1. trigonal AsBiPbRb2Sn (P3m1), P3m1 ordering, 50% unlike pairs: PET-OMat-S (machine-learned potential) energy of formation -0.28 eV/atom
2. tetragonal Au4In2La (I4/mmm): PET-MAD-S 1.6 (machine-learned potential) energy of formation -0.53 eV/atom
3. YbPd3B2 (P6/mmm): SG4 energy of formation -0.50 eV/atom
4. cubic Co7Rh (Fm-3m): RPA@PBEsol (remark: doubtful: it includes the strain energy of another functional's geometry) energy of formation 0.03 eV/atom
5. orthorhombic RhC4N2H4Br2 (Cmmm): LDA (remark: doubtful) energy of formation -0.32 eV/atom
6. In6PAs5 (C222): PBEsol energy of formation -0.21 eV/atom
7. tetragonal Ca2GeHfO6 (I4/m): HSE06 energy of formation -2.95 eV/atom
8. HfTaSeTe3 (Pm): rVV10 energy of formation -0.60 eV/atom
9. trigonal AlCCrTi (P-3m1): optB88-vdW (remark: doubtful: it includes the strain energy of another functional's geometry) energy of formation -0.47 eV/atom
10. Cd2MoWO8 (I-4): PBEsol energy of formation -1.83 eV/atom
11. tetragonal Ir2Si2Zr (I4/mmm): PBEsol energy of formation -0.97 eV/atom
12. monoclinic Ag2SSe4Sr2Zr (Cm): r2SCAN energy of formation -1.46 eV/atom